formula	symmetry	case	theory	result
hafnium zirconate	#4	Ta dopant on a Hf site (TaHf), ordered phase of the alloy	r²SCAN	dNN(Ta–O) at q = -5 2.01 Å; Δr(Ta) from the lattice site, q = -5 0.72 Å
monoclinic zirconium(IV) oxide	-	Ta interstitial (Ta_i)	r²SCAN	dNN(Ta–O) at q = -1 2.07 Å